Simulation summary

r2SCAN predicts that O interstitial in low-density amorphous InGaZnO4 (4.75 g/cm³) (at a site where it rests at charge 0 as a peroxide ion, with O bonded to Ga at 1.94 Å, Zn at 2.21 Å, and O bonded to Ga at 2.05 Å, In at 2.21 Å) (remark: a learned potential made the glass; not checked against measurements, and a related check on crystals missed; a single hole may be bound too weakly; one site in one model; includes a lasting rearrangement of the glass) has a charge-state transition level (0/1-) under the CBM of 1.07 eV, a charge-state transition level (1-/2-) under the CBM of 1.11 eV, an acceptor ionization energy (0/1-) of 0.52 eV and a charge-state transition level (1-/2-) referenced to the VBM of 0.47 eV.